Simulation summary

IrCo₅ in Amm2, #38 / DFT-LDA / density of states within about 0.2 eV of the Fermi energy: 1.101 states/eV per atom / degree of spin polarisation around EF: -25.81 % / maximum local spin moment: 1.815 μ_B
ordered Sn₀.₅Ge₀.₅Te₂ in Cmmm, #65 / r2SCAN meta-GGA / density of states within about 0.2 eV of the Fermi energy: 0.795 states/eV per atom